DFT results

Task: estimate the r2SCAN result for a (10$\bar{1}$0)-oriented Ni$_{2}$AgIn surface [P$\bar{3}$m1, No. 164] (t$_{film}$ = 14.6 Å).
Answer: mean NN distance 2.511 angstrom, film thickness (nucleus to nucleus) 13.29 angstrom and minimum interatomic distance 2.402 angstrom

Q: What does LDA give for P substituting for C (next to 2 Nb, 2 Ta and 2 Ti) in Ti2TaNbC4 [I4/mmm] (1 in 16) (remark: doubtful: it includes the strain energy of another functional's geometry)?
A: The ΔE$_{sub}$ is 1.75 eV.

Task: estimate the PBEsol result for a substitutional Se impurity at the Ag site (SeAg) (5-fold site) in Ag$_{6}$SiSO$_{8}$ [I4$_{1}$/amd, No. 141] (sublattice concentration 1/12).
Answer: calculated largest energy gap near the Fermi level 0.317 eV and calculated ε(lowest unoccupied) − ε(highest occupied) 0.000 eV

Task: estimate the HSE06@PBE result for double perovskite Cs$_{2}$AgAuCl$_{6}$ [I4/mmm, No. 139].
Answer: calculated band-gap energy 1.48 eV

Task: estimate the r2SCAN+D3(BJ) result for a substitutional Sn impurity at the Sb site (SnSb) in CsRbCd$_{2}$Sb$_{2}$ [P$\bar{3}$m1, No. 164] (sublattice concentration 1/8) (remark: doubtful: it includes the strain energy of another functional's geometry).
Answer: ΔE$_{sub}$ 1.24 eV

Q: What does PET-MAD-S 1.6 (machine-learned potential) give for a (010)-oriented RaN$_{2}$ surface [C2/c, No. 15] (t$_{film}$ = 4.5 Å)?
A: The surface energy γ is 0.64 J/m2.

Task: estimate the HSE06 result for BaMg$_{2}$AgZn [I4mm, No. 107].
Answer: electronic DOS in a window of about ±0.2 eV centered on the Fermi energy 0.609 states/eV per atom

Task: estimate the r2SCAN result for Ni substituting for Pd in Rb2PdCl4F2 [C2/m] (1 in 4).
Answer: length of lattice vector a 11.79 angstrom, lattice parameter b 6.769 angstrom, unit-cell edge length c 6.894 angstrom, average distance from the dopant site to its 2 nearest neighbors 1.794 angstrom and per-atom volume change ΔV/V$_{0}$ -0.937 %